DFT results

At the OFR2 level, CuZr2As4 (space group P-4m2) shows a formation energy per atom of -0.77 eV per atom.
At the DFT (PBEsol) level, KSeBiS (space group Cm) shows a formation energy per atom of -0.71 eV per atom.
At the DFT (PBEsol) level, Sc8Si5C (space group I-4) shows a formation energy per atom of -0.66 eV per atom.
At the SevenNet-l3i5 (machine-learned potential) level, Na2Se5 (space group C2/m) shows a formation energy per atom of -0.48 eV per atom.